DFT results

At the HSE06 level, BiY2SbSe6 (space group Pm) shows a calculated smallest direct gap of 1.356 eV.